Compound & Space group & System & Theory & Result & experiment \\
\hline
Fe2Gd2I & P6_3/mmc, hexagonal & - & DFT (PBEsol) & density 8.19 g/cm³; energy above competing phases -79 meV/atom; states at Fermi level 0.38 per eV per atom & - \\
Ga2CaSe2S2 & R-3m, rhombohedral & - & r2SCAN+rVV10 & density 3.92 g/cm³; cohesive energy 4.04 eV/atom & - \\
Sr3SnS4 & Cmmm & - & r2SCAN+rVV10 & density 3.97 g/cm³; energy above competing phases 48 meV/atom; cohesive energy 4.65 eV/atom & - \\
Nb2YO5N & Pnma, orthorhombic & - & r2SCAN meta-GGA & density 5.57 g/cm³; energy above competing phases 78 meV/atom; cohesive energy 6.89 eV/atom & - \\
Na2Mo2O7 & Cmce & - & r2SCAN meta-GGA & density 3.71 g/cm³; energy above competing phases -18 meV/atom; cohesive energy 5.23 eV/atom & density = 3.53 g/cm³ (orthorhombic) \\
Zn2K4Cs2O5 & P4_2/mnm, tetragonal & spin polarization neglected & r2SCAN+rVV10 & density 3.90 g/cm³; cohesive energy 3.23 eV/atom & - \\
RhNiSr2 & R3m, rhombohedral & - & r2SCAN meta-GGA & density 4.55 g/cm³; energy above competing phases -34 meV/atom; cohesive energy 3.61 eV/atom; states at Fermi level 1.09 per eV per atom & - \\
Ca2Cu2Si & C2/c & - & r2SCAN meta-GGA & density 4.01 g/cm³; energy above competing phases 27 meV/atom; cohesive energy 3.65 eV/atom; states at Fermi level 0.25 per eV per atom & - \\
PdSr & Cmcm, orthorhombic & - & r2SCAN meta-GGA & density 5.94 g/cm³; energy above competing phases -13 meV/atom; cohesive energy 3.55 eV/atom; states at Fermi level 0.24 per eV per atom & - \\
Ti3MnSe6 & R-3, rhombohedral & - & r2SCAN+rVV10 & density 5.40 g/cm³; energy above competing phases 1 meV/atom; cohesive energy 4.72 eV/atom & - \\
SnBa2S4 & P2_1/c, monoclinic & - & r2SCAN+rVV10 & density 4.31 g/cm³; energy above competing phases -4 meV/atom; cohesive energy 4.57 eV/atom & density = 4.24 g/cm³ (α, monoclinic, X-ray diffraction) \\
Ni3Rh13 & Amm2 & - & r2SCAN meta-GGA & density 11.84 g/cm³; energy above competing phases 33 meV/atom; cohesive energy 5.26 eV/atom; states at Fermi level 1.20 per eV per atom & - \\
NiFeO5P & Pnma, orthorhombic & - & r2SCAN meta-GGA & density 4.36 g/cm³; energy above competing phases -19 meV/atom; cohesive energy 5.29 eV/atom & - \\
SnTi4 & P2_1/m, monoclinic & - & r2SCAN meta-GGA & density 5.69 g/cm³; energy above competing phases 4 meV/atom; cohesive energy 4.67 eV/atom; states at Fermi level 0.69 per eV per atom & - \\
SnTi2O6 & P-31m, trigonal & - & r2SCAN meta-GGA & density 5.33 g/cm³; energy above competing phases 45 meV/atom; cohesive energy 6.09 eV/atom & - \\
Sc2YO4 & Pm, monoclinic & - & r2SCAN meta-GGA & density 4.97 g/cm³; cohesive energy 6.98 eV/atom; states at Fermi level 0.09 per eV per atom & - \\
Ag3SrSb2 & P-3m1, trigonal & - & r2SCAN meta-GGA & density 7.33 g/cm³; energy above competing phases 77 meV/atom; cohesive energy 2.94 eV/atom; states at Fermi level 0.56 per eV per atom & - \\
Ni6SiB & P4/mmm, tetragonal & - & r2SCAN meta-GGA & density 8.26 g/cm³; energy above competing phases 185 meV/atom; cohesive energy 5.00 eV/atom; states at Fermi level 0.48 per eV per atom & - \\
NbLi5O5 & C2/m, monoclinic & - & r2SCAN meta-GGA & density 3.24 g/cm³; energy above competing phases 10 meV/atom; cohesive energy 5.05 eV/atom & - \\
ZnLiNaS2 & P3m1, trigonal & - & r2SCAN meta-GGA & density 2.91 g/cm³; energy above competing phases -14 meV/atom; cohesive energy 3.26 eV/atom & ZnLiNaS2 (P-3m1): density = 2.885 g/cm³ (calculated from X-ray cell) \\
Co3CsO6 & C2/m, monoclinic & - & r2SCAN+U & density 4.65 g/cm³; energy above competing phases -2 meV/atom & - \\
BaW2TeO9 & P21 & - & r2SCAN meta-GGA & density 7.02 g/cm³; energy above competing phases 8 meV/atom; cohesive energy 5.79 eV/atom & - \\
BiLa3O7 & Cmcm, orthorhombic & - & r2SCAN meta-GGA & density 6.96 g/cm³; energy above competing phases -62 meV/atom; cohesive energy 6.02 eV/atom & - \\
HfNi5 & F-43m & - & OFR2 & density 10.96 g/cm³; states at Fermi level 1.09 per eV per atom & - \\